Simulation summary

Crystal; Symmetry; Functional; Result
Lu2Fe3O7; P63/mmc; DFT-HSE06; calculated minimum direct band gap 0.54 eV
Co4AlGe3; R3; DFT-r2SCAN; volume per atom 12.1 A^3/atom